Co2Pd3Ni2 (No. 160)
functional: PBEsol+DMFT
highest long-lived on-site d-electron moment in the paramagnetic (PM) phase: 1.846 Bohr magnetons
maximum instantaneous local moment of a d shell: 1.987 Bohr magnetons

VFe2Ni3 (No. 123), ε_biax = +0.8% in the (001) plane
functional: PBEsol+DMFT
highest long-lived on-site d-electron moment in the paramagnetic (PM) phase: 2.146 Bohr magnetons
maximum instantaneous local moment of a d shell: 2.540 Bohr magnetons

infinite-layer CaCuO2, shear strain of +5.4% between the [001] and [100] directions
functional: PBEsol+DMFT
highest long-lived on-site d-electron moment in the paramagnetic (PM) phase: 0.221 Bohr magnetons
maximum instantaneous local moment of a d shell: 0.789 Bohr magnetons
mass enhancement m*/m: 1.992

B2 CoFe
functional: PBEsol+DMFT
highest long-lived on-site d-electron moment in the paramagnetic (PM) phase: 2.318 Bohr magnetons
maximum instantaneous local moment of a d shell: 2.619 Bohr magnetons

H2V2O5 (No. 12)
functional: PBEsol+DMFT
highest long-lived on-site d-electron moment in the paramagnetic (PM) phase: 0.716 Bohr magnetons
maximum instantaneous local moment of a d shell: 1.587 Bohr magnetons
mass enhancement m*/m: 2.142

NbS (No. 187)
functional: PBEsol+DMFT
highest long-lived on-site d-electron moment in the paramagnetic (PM) phase: 0.103 Bohr magnetons
maximum instantaneous local moment of a d shell: 1.719 Bohr magnetons
mass enhancement m*/m: 1.121

NiAuCu3In (No. 156)
functional: PBEsol+DMFT
highest long-lived on-site d-electron moment in the paramagnetic (PM) phase: 0.147 Bohr magnetons
maximum instantaneous local moment of a d shell: 0.968 Bohr magnetons
mass enhancement m*/m: 1.359

Ti2Zr2O (No. 123)
functional: PBEsol+DMFT
highest long-lived on-site d-electron moment in the paramagnetic (PM) phase: 0.305 Bohr magnetons
maximum instantaneous local moment of a d shell: 1.674 Bohr magnetons
mass enhancement m*/m: 1.210